A Cl_O-N_O pair in monoclinic ZrO2 [P21/c] (charge +1, spin 1/2, on the O site with 3 Zr at a mean 2.09 Å and the O site with 3 Zr at a mean 2.09 Å, about C1 symmetry, nucleus: Cl with 3 Zr at 2.42 to 2.63 Å and 3 O at 2.65 to 2.71 Å, part of the defect, 2.8 Å from the atom with the most spin) was studied in r2SCAN on HSE06 geometries (remark: this charge is never the stable one), where its CQ(³⁵Cl) equals 9.04 MHz and its ∫(ρ↑ − ρ↓) dV over the atom's Voronoi cell equals 0.001 electrons.

C on O's site next to Cl on O's site in beta-Ga2O3 [C2/m] (charge 0, spin 1/2, on the O site with 3 Ga at a mean 1.91 Å and the O site with 4 Ga at a mean 2.01 Å, about Cs symmetry, nucleus: Cl with 3 Ga at 2.21 to 2.49 Å, part of the defect, 2.92 Å from the atom with the most spin) was studied in PBEsol on HSE06 geometries (remark: this charge is never the stable one), where its CQ(³⁵Cl) equals -17.2 MHz and its ∫(ρ↑ − ρ↓) dV over the atom's Voronoi cell equals 0.013 electrons.